Simulation summary

crystal & space group & case & theory & result \\
\hline
MnPd2Sn & Fm-3m & (110) surface, 4.5 Å film & DFT-r2SCAN & magnetic moment 1.19 μB/atom \\
Ca4H6BrCl & C2/m & - & DFT-PBEsol & static k value 13.7 \\
stannite-type Cu$_2$HgSnS$_4$ & - & bismuth replacing copper, 1/8 substitution & DFT-PBEsol & unit-cell parameter a 5.627 angstrom; lattice constant c 11.13 angstrom; mean distance between the dopant and its 4 nearest neighbours 2.697 angstrom; volume change per atom 5.769 % \\
Y3Au2Zn3 & - & (010) film, about 10 Å thick (on the ordered crystal's own axes), with Gd for the outermost Y & DFT-PBEsol & avg. NN distance r$_{NN}$ 2.735 angstrom; vertical distance between the top and bottom atoms 8.352 angstrom; shortest interatomic distance between a substituted site and the remainder of the film 2.992 angstrom \\